Calculations on rhombohedral Ti$_{4}$C$_{3}$ (R3m, #160) (+2% strain along [0001], no Poisson relaxation) with MEAM (force field) (remark: doubtful: it relaxed to a cell whose proportions differ from the given one's by over 8%) yield an E$_{strain}$ of 4.800 meV/atom and a σ (uniaxial, tension positive) of 6.269 GPa.

With DFT-PBE, we obtain for monoclinic SnHf$_{2}$SiO$_{8}$ (P2, #3) an average electron effective mass of 1.65 mₑ.

Calculations on InTe (P63/mmc) with PBE+D3(BJ) yield an electronic density of states near the Fermi level (within about 0.2 eV) of 0.318 states/eV per atom, an average v$_{F}$ of 8.253 10⁵ m/s, a Voigt–Reuss–Hill shear modulus of 22.20 GPa, a modulus of elasticity (Hill average) of 57.14 GPa, a ΔE (vs. R3m phase) of -10.97 meV/atom and a polycrystalline Poisson's ratio ν (Hill average) of 0.287.

Calculations on tetragonal ScGaN$_{2}$ (P4/mmm, #123) (uniaxial strain ε = -0.8% along [110]) with optB88-vdW yield an E$_{strain}$ of 0.670 meV/atom and a σ (uniaxial, tension positive) of -2.357 GPa.

Calculations on tetragonal Ca$_{8}$Sb$_{4}$OH$_{2}$ (I4/mmm, #139) with MACE-MPA-0 (machine-learned potential) yield a cell volume per atom of 24 Å³/atom.

With DFT (r2SCAN), we obtain for trigonal In$_{6}$PAs$_{5}$ (P3m1, #156) ((0001) plane strained biaxially by -2.4%) a calculated minimum direct band gap of 0.249 eV.

Calculations on MoSeTe (P-3m1) (-1.2% biaxial strain in the (0001) plane) with DFT (LDA) yield an E$_{strain}$ of 4.266 meV/atom and an average in-plane stress (tensile positive) of -2.496 GPa.

Calculations on rhombohedral PbSiCSe (R3m, #160) (P = 2 GPa) with DFT-PBE yield a calculated E$_{g}$ of 0.6 eV.